Computed values

When a Hf atom (in C3H9HfO3; bonded to 3 O, and to 2 O of the surface) of the adsorbed product of the step O-H* + Hf(OMe)4 → O-Hf(OMe)3* + MeOH on α-cristobalite SiO₂(101) with 4.9 Q³ silanols/nm² (coverage 0.61 per nm²) is calculated with PBEsol ΔSCF on r²SCAN+rVV10 geometries (remark: its lab check passed, but had no case like this; its calibration, in a metal, may not carry over; the product may have lower forms; less sure for a transition metal in a compound), the core-level Hf 4f7/2 binding energy (from the vacuum level of the adsorbate-free surface, calibrated to one measured line) is 21.89 eV.
When wurtzite AlN with B on 16.7% of the cation sites, with the dopants filling adjacent basal planes in turn (stress-free, Al40B8N48 cell) is calculated with r²SCAN+rVV10 (remark: the same calculation in HSE06 missed its lab check), the theoretical band gap (counting any defect levels) is 3.88 eV.
When the reaction CH2N* → HCN* + H* on Ru/Si-terminated CsCl-type RuSi(110) is calculated with RPBE//rev-vdW-DF2 (remark: not checked against measurements), the reaction energy (each species adsorbed separately) is 0.80 eV.
We ran ωB97X-D3(BJ) on the transition state of the gas-phase ligand exchange Cu(acac)2 + AlH(CH3)2 → CuH(acac) + Al(acac)(CH3)2 (doublet path, step 2 of 2; acac: acetylacetonate) and found that its Al-O distance (bond that the reaction forms) is 1.86 Å and its Al-O Mayer bond order (bond that the reaction forms) is 0.81.
When antipolar orthorhombic (Pbca) Hf0.5Zr0.5O2 with S on 3.12% of the anion sites (stress-free, one quasi-random Hf16Zr16O62S2 cell) is calculated with PBEsol (remark: not checked against measurements), the energy relative to the polar Pca21 phase is -20.5 meV per formula unit.
When the isolated neutral Ir–Bi diatomic system (lowest electronic state found, spin-unrestricted) is calculated with scalar-relativistic Hartree-Fock (remark: unlike r2SCAN's), the net number of unpaired spins (0.5 Å apart) is 2, the net number of unpaired spins (1.5 Å apart) is 2, the net number of unpaired spins (2 Å apart) is 2 and the net number of unpaired spins (2.4 Å apart) is 0.00.
When KAu4Sn2 [I-4c2] (r2SCAN structure) is calculated with HSE06, the ballistic conductance per area (across the (001) plane) is 0.479 ×10¹⁵ S/m², the ballistic conductance per area (across the (100) plane) is 0.350 ×10¹⁵ S/m², the ballistic conductance per area (across the (110) plane) is 0.352 ×10¹⁵ S/m², the ballistic conductance per area (across the (101) plane) is 0.445 ×10¹⁵ S/m² and the ballistic conductance per area (across the (111) plane) is 0.424 ×10¹⁵ S/m².
We ran ωB97M-V//ωB97X-D3(BJ) on the gas-phase dissociative electron attachment e⁻ + TiH(NHMe)3 → TiH(NHMe)2⁻ + NHMe (remark: not checked against measurements) and found that its thermochemical threshold energy at 0 K is 3.26 eV.
When flake-C10 adsorbed on Ru(10-15) (flake-C10: two fused rings of six bare carbon atoms) is calculated with r²SCAN+rVV10//rev-vdW-DF2 (remark: the same calculation in rev-vdW-DF2 missed its lab check), the formation energy (against CH4(g) and H2(g)) is 16.39 eV.
When the gas-phase dissociative ionization e⁻ + triaz → (CH3)2CHNNNC(CH3)2 + H⁺ + 2 e⁻ (parent molecule: the neutral radical of the 1,3-diisopropyltriazenido ligand) is calculated with PBE0-D3(BJ)//ωB97X-D3(BJ) (remark: not checked against measurements), the thermochemical threshold energy at 0 K is 15.28 eV.
We ran r²SCAN + T-matrix and Boltzmann transport on V on Al's site in alpha-Al2O3 [R-3c] (charge -1, 3 unpaired electrons, no free-carrier scattering, 1e20 defects/cm³, averaged over directions) (remark: this method missed its lab check on dopants that give free carriers; the defect's scattering is probably a little low; leaves out scattering by the defect's spin or reorientation) and found that its reduction of the lattice thermal conductivity at 300 K is 12 % and its added thermal resistivity at 300 K is 3.5 m K/kW.
When the reaction Rh(EtCp)(chd)* → Rh(EtCp)* + chd* on Rh(111) (chd: 1,3-cyclohexadiene) is calculated with harmonic transition-state theory on r²SCAN+rVV10//rev-vdW-DF2 (remark: the same calculation in rev-vdW-DF2 missed its lab check on barriers; a much lower path may exist; DFT didn't follow the whole path; the slab's lower magnetic state isn't used), the log10 of the forward rate constant in s⁻¹ (200 °C) is -9.2, the log10 of the forward rate constant in s⁻¹ (300 °C) is -5.3, the log10 of the forward rate constant in s⁻¹ (400 °C) is -2.6, the log10 of the backward rate constant in s⁻¹ (300 °C, per site at unit coverages) is -25.0 and the log10 of the reaction probability per collision from the gas (300 °C) is -6.2.
When the band of the bend of SiH bonded to three Si (4 modes per cell) at the reacting site before the step H* + H* → H2(g) (at the two atoms of one dimer (Si-H and Si-H)) on Si(001)-2×1 without spectator adsorbates (2.4 nm² cell) is calculated with r²SCAN+rVV10 (remark: not checked against measurements; this method's intensities are noisy on Si and Ge, and weak ones by twofold or more), the infrared intensity (per cell, field normal to the surface) is 0.7 km/mol.
When an O vacancy near the interface of orthorhombic Hf₀.₅Zr₀.₅O₂(100) on amorphous SiO₂ (1.8 Å into the orthorhombic Hf0.5Zr0.5O2 from interface 2, at a site bonded to 1 Hf + 2 Zr) is calculated with TASK (remark: one site in one model; the same calculation in HSE06 missed its lab check), the effective correlation energy U (charge 0) is 0.99 eV and the effective correlation energy U (charge -1) is -0.21 eV.
We ran HSE06 on r²SCAN geometries on an O atom (neighbours Zn at 1.89 Å (which has 3 O), Zn at 1.95 Å (4 O), In at 2.14 Å (5 O); 3.33 Å from the defect) at an O vacancy (charge +1; the missing O was bonded to 1 In, 1 Ga and 2 Zn; nearest metals Zn at 1.8 Å, Zn at 2.1 Å, In at 2.1 Å, Ga at 2.4 Å and Zn at 3.5 Å) in a-In–Ga–Zn–O with cation ratio In:Ga:Zn = 1:1:2 (remark: not checked against measurements; a learned potential made the glass; it may ionize in a larger cell; this form is never the stable one in HSE06) and found that its isotropic ¹⁷O hyperfine coupling is -43.8 MHz, its principal ¹⁷O hyperfine value (smallest in size) is -34.2 MHz, its principal ¹⁷O hyperfine value (middle in size) is -34.6 MHz and its principal ¹⁷O hyperfine value (largest in size) is -62.6 MHz.
We ran ωB97X-D3(BJ) on gaseous Ni(CO)(PF3)⁻ (doublet, anion of: carbonyl(trifluorophosphine)nickel) and found that its Hirshfeld charge on the Ni atom is -0.34 e, its Hirshfeld charge on the carbonyl ligand is -0.32 e, its Hirshfeld charge on the trifluorophosphine ligand is -0.35 e, its Hirshfeld spin population on the Ni atom is 0.19, its Hirshfeld spin population on the carbonyl ligand is 0.45 and its Hirshfeld spin population on the trifluorophosphine ligand is 0.36.
When Y-doped wurtzite GaN with Y on 8.33% of cation sites ((0001) film at 0% biaxial strain, one quasi-random Ga44Y4N48 cell, single domain) is calculated with LDA (remark: not checked against measurements), the piezoelectric constant e33 is 1.18 C/m², the piezoelectric constant e31 is -0.54 C/m², the piezoelectric constant e15 is -0.33 C/m² and the piezoelectric constant e31,f of a clamped film is -0.94 C/m².
When an O atom (bonded to 1 In and 3 Zn; 2.62 Å from the defect) at interstitial H (charge -1; as a hydroxyl; nearest metals Zn at 2.4 Å, Zn at 2.5 Å, In at 2.6 Å, In at 2.6 Å and In at 3.1 Å) in amorphous In-Ga-Zn oxide (In:Ga:Zn = 5:1:6) is calculated with r2SCAN (remark: such values missed their lab check; a learned potential made the glass; it may ionize in a larger cell; metals trap two of the electrons, and in HSE06 such forms are almost never as stable as charge +1; includes a lasting rearrangement of the glass), the quadrupole coupling C_Q of ¹⁷O is -1.48 MHz and the field-gradient asymmetry η is 0.69.
When MgO (magnesia) [Fm3̄m] (300 K, relaxation-time approximation) is calculated with r²SCAN + Boltzmann transport (3- and 4-phonon and isotope scattering), the phonon mean free path (below which 10% of the heat is carried) is 6.6 nm, the phonon mean free path (below which 50% of the heat is carried) is 39 nm and the phonon mean free path (below which 90% of the heat is carried) is 1800 nm.
When the reaction SiH3(NiPr2) → SiH2(NiPr2)* + H* (SiH3(NiPr2) = (diisopropylamino)silane) at a full inhibitor layer of butanethiol (bound by BuSH → C4H9S* + ½ H2; 5.9 per nm²) on Mo(110) (clean surface) (1.54 nm² cell, gas at 10 Pa) is calculated with transition-state theory on rev-vdW-DF2//r²SCAN+rVV10 (remark: not checked against measurements; from a constrained structure, not a true saddle; the final products' energy is unknown; the inhibitors move aside, over an unknown barrier; the top may be a constrained point on the way into the layer; with estimated vibrations), the log10 of the net rate per site in s⁻¹, ignoring competing reactions (150 °C) is -42.5, the log10 of the net rate per site in s⁻¹, ignoring competing reactions (250 °C) is -34.7 and the log10 of the net rate per site in s⁻¹, ignoring competing reactions (350 °C) is -29.4.
We ran HSE06 on r²SCAN geometries on an O atom (bonded to 1 In and 2 Ga; 3.63 Å from the defect) at an O vacancy holding two H (charge 0; as two H on metals; the missing O was bonded to 2 Ga and 2 Zn; nearest metals Ga at 1.8 Å, Zn at 2.1 Å, Ga at 2.7 Å, Zn at 2.7 Å and Zn at 3.6 Å) in InGaZnO₄ in a low-density amorphous state at 5.24 g/cm³ (remark: such values missed their lab check; a learned potential made the glass; includes a lasting rearrangement of the glass) and found that its quadrupole coupling C_Q of ¹⁷O is 5.18 MHz.
We ran harmonic transition-state theory on RPBE//rev-vdW-DF2 on C-N bond scission in adsorbed CN to give C* + N* on Co/Si-terminated CoSi(100) (remark: the surface itself rearranges) and found that its log10 of the backward rate constant in s⁻¹ (300 °C, per site at unit coverages) is 4.3.
When the band of the symmetric C-H stretch of CH3 bonded to Al and Si (one mode per cell) at the reacting site after the step SiMe3(NMe2) → SiMe3* + NMe2* on bare AlN(10-10) (0.9 nm² cell) is calculated with r²SCAN+rVV10 (remark: not checked against measurements; the product may have lower forms), the infrared intensity (per cell, field normal to the surface) is 2.8 km/mol.
We ran r²SCAN-D4/SMD//B3LYP-D4 with 12 explicit outer waters on the reaction [SiF₃(OH)(H₂O)₂](aq) ⇌ [SiF₃(OH)₂]⁻(aq) + H₂O + H⁺(aq) (remark: the same calculation in ωB97M-V/SMD missed its lab check; the method's mean absolute error on like measurements is 2.6 log units) and found that its pKa at 25 °C is 0.0.